{"compound": "KSrLaCl6", "space_group": "P-31c", "method": "r²SCAN+rVV10", "volume [Å³/atom]": 33.4}
{"compound": "Ag4ZnCl6 (silver zinc chloride)", "space_group": "Cc", "method": "r²SCAN+rVV10", "volume [Å³/atom]": 23.4}
{"compound": "CsNaPtP2 (cesium sodium platinum phosphide)", "space_group": "Cmcm", "method": "r²SCAN+rVV10", "volume [Å³/atom]": 24.9}
{"compound": "ZnSbF7", "space_group": "Imma", "method": "r2SCAN", "volume [Å³/atom]": 15.8}
{"compound": "C16H7CuN9", "space_group": "P-1", "method": "r²SCAN+rVV10", "volume [Å³/atom]": 11.3}
{"compound": "LaMnGe3 (lanthanum manganese germanide)", "space_group": "P6_3/mmc", "method": "r2SCAN", "volume [Å³/atom]": 20.1}
{"compound": "Cs4InBr6 (cesium indium bromide)", "space_group": "P4/mnc", "method": "r²SCAN+rVV10", "volume [Å³/atom]": 39.8}
{"compound": "Sr4Bi2O (strontium bismuth oxide)", "space_group": "I4/mmm", "method": "r²SCAN+rVV10", "volume [Å³/atom]": 31.2}